Computed values

With r²SCAN, we obtain for the (110) surface of W<sub>2</sub>MoCo<sub>3</sub> intermetallic (Pmm2, no. 25) (film thickness 4.3 Å) a mean distance to the nearest neighbour of 2.362 Å, a distance between the film's outermost nuclei of 2.253 Å and a shortest distance between two atoms of 2.305 Å. With PBEsol, we obtain for the (110) surface of HfZrMoZn (F-43m) (7.0 Å film) a work function of 4.32 eV. Calculations on the point defect Cu<sub>Mn</sub> (4-fold site) in manganese nickel sulfide Mn<sub>5</sub>NiS<sub>8</sub> (I-4m2, no. 119) (substitution level 1/10) with HSE06 (remark: doubtful: it includes the strain energy of another functional's geometry) yield a substitution energy of 0.35 eV. Calculations on the (100) surface of PuOCl (P4/nmm) (7.9 Å film) with HSE06 yield an ionization potential of 4.61 eV. Calculations on C<sub>3</sub>NTi<sub>2</sub>Zr<sub>2</sub> (R-3m, no. 166) with vdW-DF3-opt1 (remark: doubtful: it includes the strain energy of another functional's geometry) yield a formation energy of -1.19 eV per atom. Calculations on the cesium barium cadmium telluride Cs<sub>2</sub>BaCd<sub>2</sub>Te<sub>4</sub> (C2/m, no. 12) with PBEsol yield a volume of 40.1 Å³ per atom. Calculations on Cd substituting for Cu in MgCu2SnTe4 (P-42m) (25% Cd) with LDA yield a density of states within about 0.4 eV of the Fermi level of 0.210 states/eV per atom. Calculations on AsSb<sub>5</sub>Y<sub>6</sub> (C2/m, no. 12) with r²SCAN yield a lattice constant a of 7.533 Å, a lattice constant b of 13.03 Å and a lattice constant c of 7.529 Å.